DFT results

| compound | system | functional | remark | lg θ_eq for molecular adsorption at 400 °C, with no reactions considered |
|---|---|---|---|---|
| a-SiO2 with an OH site density of 4.1 sites/nm² | MoO2Cl2 adsorbed on a full inhibitor layer of (diethylamino)trimethylsilane (bound by SiMe3(NEt2) + H* → SiC3H9* + C4H11N; 2.8 per nm²), 10 Pa gas pressure, 1.45 nm² cell | transition-state theory on optB88-vdW//r2SCAN+rVV10 | not checked against measurements; one patch of a glass that a learned potential made; the slab has a lower form; with estimated vibrations | -8.8 |